First-principles data

We ran r2SCAN on La12 Na1 O24 Sn2 V1 (space group R3, #146) and found that its K0 is 114 GPa. We ran r2SCAN on Ba25TiF54 (space group P1) and found that its K0 is 52 GPa.